DFT results

orthorhombic MgCd₃SeTe₃ in Amm2, no. 38 by r2SCAN+D4 (remark: doubtful: it includes the strain energy of another functional's geometry) → formation energy -0.71 eV per atom
BaSr4Y4 in I4/mmm by PBEsol (remark: without LO-TO splitting) → highest zone-center phonon frequency 111 cm⁻¹
rhombohedral BaRa₂In₃Si₃H₃ in R3, no. 146 by rMS-RPBEl → mean electron effective mass 0.29 electron masses
CrRh2Ni9 in P4/mmm by MACE-MPA-0 (machine-learned potential) → elastic constant C44 126.7 GPa, Poisson's ratio (Hill average) 0.305, longitudinal speed of sound in a polycrystal 6.022 km/s, transverse speed of sound in a polycrystal 3.192 km/s, elastic Debye temperature 467.9 K